DFT results

crystal  space group  case  functional  result
MnFePt2  #119  -1% strain applied along the [001] axis  DFT (PBE)  unit-cell parameter a 3.789 Å; c 7.936 Å; density 14.61 g/cm^3; mean nearest-neighbor separation 2.679 Å; d_min(Mn–first shell) 2.679 Å; longest Mn bond length in the first coordination shell 2.743 Å
Si3C2  #44  under an applied pressure of 20 GPa  DFT (PBE)  unit-cell parameter a 2.730 Å; lattice parameter b 2.750 Å; c 28.49 Å; density 3.362 g/cm^3; mean nearest-neighbor separation 1.910 Å; d_min(Si–first shell) 1.780 Å